{"formula": "rooseveltite (bismuth arsenate)", "case": "neutral point defect H_i, 24-atom host supercell", "xc": "DFT-PBE", "total spin magnetic moment of the cell [μ_B]": 1, "highest spin magnetic moment among all atomic sites [μ_B]": 0.224}
{"formula": "2H-aluminum nitride", "case": "neutral point defect Al_i, 36-atom host supercell", "xc": "DFT-PBEsol", "remark": "doubtful: the moment doesn't fit the electron count, so bands are partly filled on this k-mesh", "total spin magnetic moment of the cell [μ_B]": 0.671, "highest spin magnetic moment among all atomic sites [μ_B]": 0.043}
{"formula": "SnSiO4", "sg": "Cmmm", "case": "N substituting for O (4-fold site), 6.25% N", "xc": "mBJ", "total spin magnetic moment of the cell [μ_B]": 1, "highest spin magnetic moment among all atomic sites [μ_B]": 0.660}
{"formula": "YLuTa2O8", "sg": "P2", "case": "neutral Li interstitial, 24-atom cell", "xc": "DFT-r2SCAN", "total spin magnetic moment of the cell [μ_B]": 1, "highest spin magnetic moment among all atomic sites [μ_B]": 0.476}
{"formula": "ordered In0.6Al0.4P0.2As0.8", "sg": "No. 8", "case": "point defect Sn_As (site 1 of 4), 1 of 12 replaced", "xc": "DFT-PBE", "remark": "doubtful: the moment doesn't fit the electron count, so bands are partly filled on this k-mesh", "total spin magnetic moment of the cell [μ_B]": 0.556, "highest spin magnetic moment among all atomic sites [μ_B]": 0.085}
{"formula": "MgZn5O6", "sg": "No. 156", "case": "point defect Ag_Zn (site 2 of 5), 1 of 15 replaced", "xc": "PBE0", "remark": "doubtful", "total spin magnetic moment of the cell [μ_B]": 1}
{"formula": "Rb2MnS2", "sg": "No. 72", "case": "neutral point defect V_S, 30-atom host supercell", "xc": "r2SCAN+rVV10", "remark": "not the ground state", "total spin magnetic moment of the cell [μ_B]": 30, "highest spin magnetic moment among all atomic sites [μ_B]": 4.237}
{"formula": "ordered Ga0.5Al0.5N", "sg": "No. 156", "case": "point defect Cd_Al (site 1 of 2), 1 of 8 replaced", "xc": "DFT (LDA)", "remark": "doubtful", "total spin magnetic moment of the cell [μ_B]": 0.369, "highest spin magnetic moment among all atomic sites [μ_B]": 0.110}
{"formula": "B1 lithium chloride", "case": "point defect Pt_Li, 1 of 16 replaced", "xc": "DFT-PBEsol", "total spin magnetic moment of the cell [μ_B]": 1, "highest spin magnetic moment among all atomic sites [μ_B]": 0.609}
{"formula": "rutile-type silica", "case": "point defect N_O, N doping level: 25%", "xc": "PBEsol+D3(BJ)", "total spin magnetic moment of the cell [μ_B]": 0.966, "highest spin magnetic moment among all atomic sites [μ_B]": 0.542}
{"formula": "BaSb2O6", "sg": "P-31m", "case": "Hf substituting for Sb, 1 in 6", "xc": "DFT-PBEsol", "total spin magnetic moment of the cell [μ_B]": 0.999, "highest spin magnetic moment among all atomic sites [μ_B]": 0.116}
{"formula": "Hf2N2S", "sg": "P-3m1", "case": "C substituting for N, 25% C", "xc": "vdW-DF-cx", "remark": "doubtful: the moment doesn't fit the electron count, so bands are partly filled on this k-mesh", "total spin magnetic moment of the cell [μ_B]": 0.581, "highest spin magnetic moment among all atomic sites [μ_B]": 0.330}